Computed values

We ran r²SCAN on Ca2Ni3PtGe4 (P-4m2) and found that its net magnetic moment is 0.06 μB per atom.